DFT results

We ran r²SCAN with HSE06 band edges + a polaron self-interaction correction on In on Hf's site in monoclinic HfO2 (space group P21/c) (remark: a charge may not be stable; such peaks were too low in GaN; this method missed its lab check on levels) and found that its luminescence peak if a centre of charge 0 captures an electron radiatively is 3.68 eV.

We ran r²SCAN with HSE06 band edges on a N-on-O substitution in Al2MgO4 spinel (remark: such peaks were too low in GaN; this method missed its lab check on levels) and found that its luminescence peak if a centre of charge 0 captures an electron radiatively is 2.97 eV.

We ran r²SCAN with HSE06 band edges on a Mn-on-Ga substitution in corundum-type Ga2O3 (remark: such peaks were too low in GaN; this method missed its lab check on levels) and found that its E_em (radiative h⁺ capture, initial charge 0) is 1.89 eV.

We ran r²SCAN with HSE06 band edges on a Sn-on-Pb substitution in TiZrPb2O6 (space group R3m) (on the 3a site with 9 O neighbours at a mean 2.77 Å) (remark: such peaks were too low in GaN) and found that its luminescence peak if a centre of charge +2 captures an electron radiatively is 0.73 eV.

We ran r²SCAN with HSE06 band edges on a Ru-on-Al substitution in Al7GaN8 (space group Cm) (an ordered alloy, on the 4b site with 4 N neighbours at a mean 1.89 Å) (remark: such peaks were too low in GaN) and found that its E_em (radiative h⁺ capture, initial charge 0) is 2.16 eV.

When a B-on-C substitution in Si2CN4 (space group Aea2) is calculated with r²SCAN with HSE06 band edges + a polaron self-interaction correction (remark: such peaks were too low in GaN; this method missed its lab check on levels), the luminescence peak if a centre of charge 0 captures an electron radiatively is 2.85 eV.

We ran r²SCAN with HSE06 band edges on interstitial Cr in tetragonal perovskite TiPbO3 (remark: a lower state may be missing; such peaks were too low in GaN) and found that its luminescence peak if a centre of charge +3 captures an electron radiatively is 1.73 eV.

We ran r²SCAN with HSE06 band edges on a Nb-on-Hf substitution in zircon-type HfSiO4 (remark: such peaks were too low in GaN; this method missed its lab check on levels) and found that its E_em (radiative h⁺ capture, initial charge 0) is 3.09 eV.

We ran r²SCAN with HSE06 band edges on an As-on-O substitution in GaInZnO4 (space group R3m) (on the 3a site with 1 Ga + 3 Zn neighbours at a mean 1.98 Å) (remark: such peaks were too low in GaN; this method missed its lab check on levels) and found that its E_em (radiative h⁺ capture, initial charge -1) is 1.99 eV.

When a substitutional Be atom in diamond (C) is calculated with r²SCAN with HSE06 band edges (remark: an unsure finite-size correction; such peaks were too low in GaN), the luminescence peak if a centre of charge -1 captures an electron radiatively is 2.68 eV.

We ran r²SCAN with HSE06 band edges on a Ge-on-Zr substitution in ZrHfO4 (space group P-1) (an ordered alloy) (remark: such peaks were too low in GaN) and found that its E_em (radiative h⁺ capture, initial charge -2) is 2.44 eV.

We ran r²SCAN+rVV10 with HSE06 band edges + a polaron self-interaction correction on a La-on-Ge substitution in cristobalite-like GeSe2 (space group I-42d) (remark: a charge may not be stable; such peaks were too low in GaN; this method missed its lab check on levels) and found that its luminescence peak if a centre of charge 0 captures an electron radiatively is 0.87 eV.